* 4H-SiC, H_i–P_Si, 4H polytype, charge +1, spin 1/2, on the hexagonal site of Si, about C3v symmetry, nucleus: Si with 4 C at 1.87 to 1.92 Å, 3.15 Å from the atom with the most spin, mean of 6 alike: r2SCAN on HSE06 geometries (remark: this charge is never the stable one) atomic spin population (Voronoi partitioning) 0.011 electrons
* diamond cubic Si (Fd-3m), C on Si's site next to Zn on Si's site, charge 0, spin 1, about C3v symmetry, nucleus: Si with 4 Si at 2.36 to 2.37 Å, 3.85 Å from the atom with the most spin, mean of 3 alike: PBEsol on HSE06 geometries atomic spin population (Voronoi partitioning) 0.021 electrons
* beta-Si3N4 (P63/m), interstitial N, charge 0, spin 1/2, about Cs symmetry, nucleus: Si with 4 N at 1.68 to 1.71 Å, 1.68 Å from the atom with the most spin: HSE06 atomic spin population (Voronoi partitioning) 0.025 electrons, spin-up minus spin-down s occupation in the atom's PAW sphere -0.002 electrons, p contribution to the site's PAW-sphere spin magnetisation -0.001 electrons, d-orbital spin population in the atom's PAW sphere 0.015 electrons
* monoclinic HfO2 (P21/c), N on O's site next to interstitial F, charge -1, spin 1/2, on the O site with 3 Hf at a mean 2.08 Å, about C1 symmetry, nucleus: F with 1 N at 2.15 Å, 3 Hf at 2.20 to 2.57 Å and 3 O at 2.34 to 2.46 Å, part of the defect, 2.15 Å from the atom with the most spin: HSE06 (remark: this charge is never the stable one) atomic spin population (Voronoi partitioning) 0.083 electrons, spin-up minus spin-down s occupation in the atom's PAW sphere 0.006 electrons, p contribution to the site's PAW-sphere spin magnetisation 0.067 electrons